Calculated properties

formula; symmetry; theory; density of states within about 0.2 eV of the Fermi energy [states/eV per atom]; mean Fermi velocity ⟨v_F⟩ [10⁵ m/s]; shear modulus (VRH average) [GPa]; modulus of elasticity (Hill average) [GPa]; elastic tensor component C11 [GPa]; elastic tensor component C12 [GPa]
Sc2NiGa; P4/mmm; PBEsol; 0.635; 3.604; 46.11; 120.0; 152.4; 71.20